Calculated properties

According to DFT (PBEsol), CaZn₂P₂ (P-3m1, trigonal) has a hole effective mass (harmonic mean over directions) of 0.216 m_0.
According to WC, a two-dimensional structure of NbS₂ (on the lattice of NbSe2) has an electronic density of states near the Fermi level (within about 0.2 eV) of 1.072 states/eV per atom.
At the DFT-LDA level, ScGe₂SbSe₅ (P3m1, trigonal) shows an effective mass of electrons of 0.60 m_0.
At the vdW-DF level, Ge3Si5C5Sn3 (P3m1) (remark: doubtful: it includes the strain energy of another functional's geometry) shows a formation energy from the elements of 0.47 eV per atom.
According to DFT (PBE), Nb₅Cu₄Si₄ (I4/m, tetragonal) (+1% biaxial strain in the (001) plane, other dimensions held) has an average nearest-neighbor distance of 2.462 Å, a distance from silicon to the closest atom in its first coordination shell of 2.356 Å and a maximum first-shell Si–neighbour separation r_max of 2.821 Å.
At the RPBE level, V₂O₅ (I4/mmm, tetragonal) (on the lattice of Ta2O5) shows an electronic density of states near the Fermi level (within about 0.2 eV) of 0.405 states/eV per atom.
In experiments on Bi2Te3 (R-3m), the smallest direct gap is 0.18 eV. At the B3LYP level, alpha-Bi₂Te₃ shows a computed Eg (direct) of 1.239 eV.
At the revPBE level, Mg₃PdCo₈ (P-4m2, tetragonal) shows a net magnetic moment μ of 1.02 μB/atom.
According to DFT (PBE), PdNi (R-3m) (-1% uniaxial strain along [11-20]) has a mean lateral strain ε_lat of 0.316 %.
When ZnTe (P63mc) is measured, a = 4.31, c = 7.09 Å (wurtzite, 298 K). When ZnTe (F-43m) is measured, the density is 5.636 g/cm³ (300 K). According to DFT (PBEsol), wurtzite ZnTe has a density ρ of 5.766 g/cm3, an average nearest-neighbor distance of 2.622 Å, a cell length a of 4.272 Å, a cell length c of 7.033 Å and a mean Zn-site bond distance (CN = 4) of 2.623 Å.
At the optB88-vdW level, ordered TiPtGe₀.₅Si₀.₅ (R3m, rhombohedral) (+1.6% biaxial strain in the (0001) plane) shows a computed Eg (direct) of 1.131 eV.
At the PET-OMat-S (machine-learned potential) level, Ag₅CuSn₂ (Pmm2, orthorhombic) (-2% biaxial strain in the (010) plane) shows a V/N of 18.5 Å³/atom.
When unstrained LiF (NaCl type, Fm-3m) is measured, the density is 2.64 g/cm³. According to DFT (PBE), rock-salt LiF (+1% biaxial strain in the (001) plane) has a density ρ of 2.545 g/cm3, an average nearest-neighbor distance of 2.013 Å, a distance from fluorine to the closest atom in its first coordination shell of 2.013 Å, a maximum first-shell F–neighbour separation r_max of 2.050 Å and an out-of-plane strain ε⊥ for the (001) orientation of -0.803 %.
At the PET-OMat-S (machine-learned potential) level, PtNiSi₄ (R-3m, rhombohedral) shows a V/N of 14.9 Å³/atom.
At the DFT (PBE) level, ordered Sn₀.₂₅Si₀.₇₅ (P-4m2, tetragonal) (+1% biaxial strain in the (110) plane) (remark: doubtful: the gap is so narrow that the bands may be inverted) shows a hole effective mass (harmonic mean over directions) of 0.142 m_0.
According to DFT-LDA, Co3NiSiPb (P3m1) has an electronic density of states near the Fermi level (within about 0.2 eV) of 1.274 states/eV per atom, a degree of spin polarisation around EF of -24.69 % and a maximum local spin moment of 0.365 μ_B.